Task: estimate the transition-state theory on HSE06-D3(BJ)//r²SCAN+rVV10 with a CCSD(T) cluster correction result for the etch step (*O)2SiF2 + H2O(g) + H2O(g) → (*O)SiF2(OH) + *OH + H2O(g) (H2O breaking the Si-O back bond, with a second H2O as the proton's relay; once the site has reacted with 1 HF) on amorphous SiO₂ surface with a coverage of 4.1 OH/nm² (Si site with initial bond lengths Si-F 1.57, 1.58 Å and Si-O 1.60, 1.61 Å, breaking the 1.61 Å bond, 1.45 nm² cell) (remark: r2SCAN+rVV10 missed its lab check on barriers; one patch of a glass that a learned potential made; one site of one small amorphous model; the surface is metastable, as it has a lower form).
Answer: log10 of the forward rate constant (s⁻¹) at 25 °C, starting from the adsorbed reactant -7.5, log10 of the forward rate constant (s⁻¹) at 250 °C, starting from the adsorbed reactant 0.2 and log10 of the forward rate constant (s⁻¹) at 600 °C, starting from the adsorbed reactant 4.1

Q: What does transition-state theory on rev-vdW-DF2//r²SCAN+rVV10 give for the reaction Si2H6(g) → Si2H5* + H* (dissociative adsorption; Si2H5 goes to the Si rest atom and H to the Si adatom) at an adatom and the nearest rest atom (bare Si and bare Si) on adatom-reconstructed clean Si(111)-2×2 (1.54 nm² supercell) (remark: r2SCAN+rVV10 missed its lab check on barriers; a lower path may exist)?
A: The base-10 logarithm of the rate constant (s⁻¹) at 800 °C, with the adsorbed state as the initial state is 9.3 and the base-10 logarithm of the rate constant (s⁻¹) at 1000 °C, with the adsorbed state as the initial state is 9.7.

Q: What does transition-state theory on r²SCAN+rVV10 give for the reaction O-H* + O-InMe2* → (O)2InMe* + CH4 (later ligand exchange; following O-H* + InMe3 → O-InMe2* + CH4; the grafted In is bonded to one O and one OH of the surface) on hydroxylated α-Al₂O₃ substrate, (0001) face, bridging OH site density 15.3 nm⁻² (1.37 nm² supercell) (remark: this method missed its lab check on barriers)?
A: The log k (base 10, s⁻¹), 100 °C is 2.3, the log k (base 10, s⁻¹), 200 °C is 4.6, the log k (base 10, s⁻¹), 300 °C is 6.0 and the log k (base 10, s⁻¹), 400 °C is 7.0.

Task: estimate the transition-state theory on rev-vdW-DF2//r²SCAN+rVV10 result for the reaction SnH3* + H* → SnH2* + H2(g) (elimination from an adsorbed fragment; the group's H leaves with the other site's H) at neighbouring atoms of two dimers in one row (Ge-SnH3 and Ge-H) on otherwise H-covered Si(001) with a (2×1) reconstruction (2.36 nm² supercell) (remark: not checked against measurements; a spin crossing wasn't calculated; its electronic state is in doubt).
Answer: log k (base 10, s⁻¹), 400 °C 2.9, log k (base 10, s⁻¹), 600 °C 5.5, log k (base 10, s⁻¹), 800 °C 7.1 and log k (base 10, s⁻¹), 1000 °C 8.2

Q: What does transition-state theory on HSE06-D3(BJ)//r²SCAN+rVV10 give for the reaction P (adatom) + Si (top layer) → P (top layer) + Si (adatom) (an adatom's exchange into the top layer) on bare silicon (001) wafer surface, 2×1 reconstructed (2.36 nm² supercell) (remark: not checked against measurements; a bare dimer is flat rather than buckled in some state; a lower path may exist; a structure isn't fully relaxed; its electronic state is in doubt; the path was followed in a higher electronic state)?
A: The log k (base 10, s⁻¹), 400 °C is 1.4, the log k (base 10, s⁻¹), 600 °C is 4.0, the log k (base 10, s⁻¹), 800 °C is 5.7 and the log k (base 10, s⁻¹), 1000 °C is 6.8.

Task: estimate the transition-state theory on RPBE//r²SCAN+rVV10 result for the reaction Cl* + H* → HCl(g) (recombinative desorption) at the two atoms of one dimer (Si-Cl and C-H) on otherwise H-covered Si(001) with a (2×1) reconstruction (2.36 nm² supercell) (remark: r2SCAN+rVV10 missed its lab check on barriers; a lower path may exist; the products lie above the transition state).
Answer: log k (base 10, s⁻¹), 400 °C -4.9, log k (base 10, s⁻¹), 600 °C -0.5, log k (base 10, s⁻¹), 800 °C 2.2 and log k (base 10, s⁻¹), 1000 °C 4.1

Task: estimate the transition-state theory on ωB97M-V//r²SCAN+rVV10 result for the reaction N-H* + SiH2(NEt2)2 → N-SiH2(NEt2)* + HNEt2 (first ligand exchange) on β-Si₃N₄(0001) bearing 6.0 NH₂ groups and 6.0 NH groups per nm² (1.50 nm² supercell) (remark: r2SCAN+rVV10 missed its lab check on barriers).
Answer: base-10 logarithm of the rate constant (s⁻¹) at 100 °C, with the adsorbed state as the initial state -5.5, base-10 logarithm of the rate constant (s⁻¹) at 200 °C, with the adsorbed state as the initial state -1.8, base-10 logarithm of the rate constant (s⁻¹) at 300 °C, with the adsorbed state as the initial state 0.5 and base-10 logarithm of the rate constant (s⁻¹) at 400 °C, with the adsorbed state as the initial state 2.2